Ag1 Cu1 F3 (#2) / DFT-r2SCAN / valence-band separation E<sub>v1</sub> − E<sub>v2</sub> within the VBM spin channel 0.00 eV
Ag1 F6 Zn1 (#163) / r2SCAN shifted to the HSE06 gap / index of refraction at 589 nm for light polarized perpendicular to the c-axis 2.69 / n<sub>c</sub>(589 nm) 2.93
Am2 S1 Se2 (#63) / r2SCAN+rVV10 / plasma frequency 1.42 eV / RMS Fermi velocity 1.50 ×10⁵ m/s / bulk resistivity × electron mean free path 43.7 ×10⁻¹⁶ Ω m² / lowest plasma frequency ω<sub>p</sub> 1.17 eV / largest intraband plasma frequency 1.69 eV / ρλ along the most favorable axis 33.8 ×10⁻¹⁶ Ω m²
Br6 Cs1 Li1 Re1 (#163) / r2SCAN+rVV10 / average QTAIM charge of Cs 0.88 e / average QTAIM charge of Li 0.91 e / average QTAIM charge of Re 1.51 e / average QTAIM charge of Br -0.55 e
Cr2 F9 K1 Pb1 (#62) / DFT-HSE06 / maximum absolute site-projected moment within Cr spheres 2.40 μB
Ba1 Mn1 O6 Sr1 W1 (#216) / r2SCAN+U / ⟨V<sub>Bader</sub>⟩(Ba) 21.3 Å³ / ⟨V<sub>Bader</sub>⟩(Sr) 17.1 Å³ / ⟨V<sub>Bader</sub>⟩(Mn) 9.2 Å³ / ⟨V<sub>Bader</sub>⟩(W) 8.3 Å³ / ⟨V<sub>Bader</sub>⟩(O) 13.2 Å³
C<sub>12</sub>H<sub>14</sub>Br<sub>2</sub>N<sub>2</sub>PdS (#2) / r2SCAN+rVV10 / average QTAIM charge of N -1.33 e / average QTAIM charge of H 0.08 e / average QTAIM charge of Pd 0.46 e / average QTAIM charge of C 0.16 e / average QTAIM charge of S 0.13 e / average QTAIM charge of Br -0.54 e
CuHgPuO5 (C2/c) / DFT-r2SCAN / hole eff. mass (b direction) 2.4 m0 / hole effective mass at 6° from the normal to the bc plane 4.8 m0 / hole mass 6° off the c-axis 5.4 m0
HfPSe (Immm) / DFT-r2SCAN / V<sub>zz</sub>(Se) -2.06 ×10²¹ V/m² / Se-site field-gradient asymmetry parameter 0.90
Cl4 Cs2 O2 Os1 (#139) / r2SCAN+rVV10 / electron occupation of the 5p subshell per cesium atom 6.0 / mean energy of the filled cesium 5p states measured from the valence band edge -6.79 eV / electron occupation of the 5d subshell per osmium atom 5.4 / mean energy of the filled osmium 5d states measured from the valence band edge -4.33 eV / electron occupation of the 2p subshell per oxygen atom 4.6 / mean energy of the filled oxygen 2p states measured from the valence band edge -3.34 eV
S1 Se4 Zn5 (#160) / r2SCAN + spin-orbit coupling / valence-band spin-splitting energy 0.00 meV / CB spin splitting 0.00 meV
SnP<sub>2</sub>O<sub>7</sub> (tin(IV) pyrophosphate) (#2) / DFT-r2SCAN / bulk elastic modulus 44 GPa
Br6 S2 Sn5 (#12) / r2SCAN+rVV10 / nearest-neighbour bond length d(Sn–S) 2.63 Å / nearest-neighbour bond length d(Sn–Br) 2.95 Å
Cd1 F6 Na2 Sr1 (#14) / DFT-r2SCAN / splitting of the top two valence bands 0.00 eV
Pd2 Pt8 Sb1 (#12) / DFT-r2SCAN / Sb quadrupolar coupling constant C<sub>Q</sub> (absolute value) 46.4 MHz / max. NQR freq. (Sb) 12.7 MHz
As3 Sc6 Se2 Te1 (#12) / DFT-r2SCAN / DOS at the Fermi level 0.43 per eV per atom
Sc4 Y3 (#71) / DFT-r2SCAN / cell volume per atom 28.6 A^3/atom
Gd1 Mn1 Si1 (#129) / DFT-r2SCAN / Mn quadrupolar coupling constant C<sub>Q</sub> (absolute value) 9.91 MHz / max. NQR freq. (Mn) 2.97 MHz / V<sub>zz</sub>(Si) 0.94 ×10²¹ V/m² / Si-site field-gradient asymmetry parameter 0.35
As2 Ca1 Co1 Ir1 (#119) / DFT-r2SCAN / electron occupation of the 4p subshell per arsenic atom 3.8 / arsenic 4p band centre (filled states only, Fermi level at zero) -4.88 eV
Cd(H<sub>2</sub>PO<sub>4</sub>)<sub>2</sub>·2H<sub>2</sub>O (#14) / r2SCAN+rVV10 / bulk modulus divided by modulus of rigidity 2.23 / longitudinal speed of sound 4.99 km/s / transverse wave speed c<sub>T</sub> 2.64 km/s / Debye sound velocity v<sub>D</sub> 2.95 km/s / Debye temperature 416 K / minimum phonon thermal conductivity 1.3 W/mK
Li2 Rb2 Se1 Te1 (#99) / r2SCAN+rVV10 / conduction-band density-of-states effective mass 0.28 m0 / N<sub>c</sub> at 300 K 3.8e+18 cm⁻³ / energy difference between the first and second conduction bands 0.56 eV / hole effective mass 1.2 m0 / hole DOS effective mass 2.8 m0 / hole effective density of states (Nv) at 300 K 1.2e+20 cm⁻³
agricolaite (K<sub>4</sub>UO<sub>2</sub>(CO<sub>3</sub>)<sub>3</sub>) / DFT-r2SCAN / average QTAIM charge of K 0.89 e / average QTAIM charge of U 3.00 e / average QTAIM charge of C 2.34 e / average QTAIM charge of O -1.23 e
K2Sn2Si2O7 (P-3m1) / DFT-r2SCAN / cell volume per atom 15.6 A^3/atom
Co1 O4 Zn3 (#31) / DFT-HSE06 / maximum absolute site-projected moment within Co spheres 2.51 μB
NaBa2TcN4 (Pmmn) / DFT-r2SCAN / m<sub>e</sub>*[100] 0.65 m0 / electron effective mass along the b axis 0.65 m0 / c-axis electron effective mass 1.6 m0
Si4 Ta3 Y2 (#14) / DFT-r2SCAN / cell volume per atom 17.8 A^3/atom
Ac1 Mn1 O2 S1 (#63) / DFT-r2SCAN / heat of formation -2.59 eV atom⁻¹
Ba2AgMoO6 (C2/m) / DFT-HSE06 / maximum absolute site-projected moment within Ag spheres 0.49 μB / maximum absolute site-projected moment within O spheres 0.10 μB
K5 O6 Re1 (#12) / r2SCAN + spin-orbit coupling / r²SCAN bandgap including SOC 2.75 eV
VNi7 (Fm-3m) / DFT-r2SCAN / σ<sub>abs</sub>/V for a small spherical nanoparticle in water at λ = 400–700 nm 10 μm²/μm³ / σ<sub>abs</sub>/V for a small spherical nanoparticle in water at λ = 700–1350 nm 2.5 μm²/μm³
Co5 Ga4 Ta1 (#123) / DFT-r2SCAN / Ta 5d projected DOS at the Fermi level (states/eV per Ta atom) 0.51 / Co 3d projected DOS at the Fermi level (states/eV per Co atom) 0.40 / Ga 4s projected DOS at the Fermi level (states/eV per Ga atom) 0.012 / Ga 4p projected DOS at the Fermi level (states/eV per Ga atom) 0.11
F6 K4 Na1 (#167) / DFT-r2SCAN / cell volume per atom 16.9 A^3/atom